Formula	System	Theory	Remark	Transition level above valence band of InP (+4/+3) [eV]	Transition level below conduction band of InP (+4/+3) [eV]	Transition level above valence band of amorphous Al2O3 (+4/+3) [eV]	Transition level below conduction band of amorphous Al2O3 (+4/+3) [eV]	Transition level above valence band of InP (+3/+2) [eV]	Transition level below conduction band of InP (+3/+2) [eV]
In_P near the Al2O3/In-terminated InP(001) interface	4.7 Å into the InP from interface 2, the lower cation-terminated (001) face of InP against Al2O3, at a site bonded to 4 In	HSE	one site in one model; includes a wider rearrangement of the stack; not converged with the cell's size; this method missed its lab check	0.29	1.04	1.55	3.88	0.40	0.92